La3P4Ru4 (Immm, no. 71) / DFT (r2SCAN) / permittivity at 633 nm (ε1) 3.4 / permittivity at 633 nm (ε2) 19
La6P2SbTe3 (C2/m, no. 12) / r2SCAN+rVV10 / permittivity at 633 nm (ε1) 7.5 / permittivity at 633 nm (ε2) 3.1
InSe2Ti (P-6m2, no. 187) / DFT (r2SCAN) / permittivity at 633 nm (ε1) 2.0 / permittivity at 633 nm (ε2) 12
La4NS2Se (P2/m, no. 10) / DFT (r2SCAN) / permittivity at 633 nm (ε1) -1.0 / permittivity at 633 nm (ε2) 2.0